Calculated properties

r2SCAN+rVV10 predicts that Th₄LiSb₂Te₃ in No. 166 has a density of 8.35 g/cm³, an energy above competing phases of 29 meV/atom, a cohesive energy of 5.20 eV/atom and a states at Fermi level of 0.66 per eV per atom.
r2SCAN+rVV10 gives BiPdLa in No. 115 a density of 9.18 g/cm³, an energy above competing phases of 47 meV/atom, a cohesive energy of 4.79 eV/atom and a states at Fermi level of 0.13 per eV per atom.
r²SCAN gives Hf₄Sc₂Si₃ in No. 140 a density of 8.61 g/cm³, an energy above competing phases of 65 meV/atom, a cohesive energy of 5.98 eV/atom and a states at Fermi level of 0.62 per eV per atom.
r2SCAN+rVV10 gives CoTaGe in No. 216 a density of 11.52 g/cm³, an energy above competing phases of -187 meV/atom and a cohesive energy of 6.28 eV/atom.
r2SCAN+rVV10 predicts that BiO₂ in No. 15 has a density of 9.54 g/cm³, an energy above competing phases of -13 meV/atom and a cohesive energy of 3.92 eV/atom.
r²SCAN gives Pt₁₄Li₇Cs₂ in No. 174 a density of 11.04 g/cm³, a cohesive energy of 4.50 eV/atom and a states at Fermi level of 0.262 per eV per atom.
r2SCAN+rVV10 predicts that CrB-type GaLa in No. 63 has a density of 6.29 g/cm³, a cohesive energy of 4.32 eV/atom and a states at Fermi level of 0.674 per eV per atom.
r²SCAN predicts that VTa₂B₆ in No. 191 has a density of 10.03 g/cm³, an energy above competing phases of 41 meV/atom, a cohesive energy of 7.13 eV/atom and a states at Fermi level of 0.29 per eV per atom.
r²SCAN gives NaGaF4 in C2 a density of 3.17 g/cm³ and a cohesive energy of 4.19 eV/atom.
r2SCAN+rVV10 predicts that Ra₃SiO in No. 62 has a density of 7.16 g/cm³, an energy above competing phases of 19 meV/atom and a cohesive energy of 3.79 eV/atom.
r²SCAN predicts that BaI₂·H₂O in No. 62 has a density of 4.47 g/cm³, an energy above competing phases of -16 meV/atom and a cohesive energy of 3.62 eV/atom.
r²SCAN predicts that ScGaP₂O₈ in No. 119 has a density of 4.22 g/cm³, an energy above competing phases of 118 meV/atom and a cohesive energy of 5.65 eV/atom.
r²SCAN predicts that Pa₂Ba₂O₇ in No. 227 has a density of 7.22 g/cm³, an energy above competing phases of 48 meV/atom and a cohesive energy of 6.98 eV/atom.
r²SCAN predicts that VW2B4 in Immm has a density of 11.79 g/cm³, an energy above competing phases of 32 meV/atom, a cohesive energy of 7.01 eV/atom and a states at Fermi level of 0.31 per eV per atom.
r2SCAN+rVV10 gives Bi₂Th in No. 129 a density of 11.34 g/cm³, an energy above competing phases of -56 meV/atom, a cohesive energy of 4.53 eV/atom and a states at Fermi level of 0.35 per eV per atom.
r²SCAN predicts that Ni4GeSi in Pnma has a density of 8.11 g/cm³, an energy above competing phases of 9 meV/atom, a cohesive energy of 4.92 eV/atom and a states at Fermi level of 0.23 per eV per atom.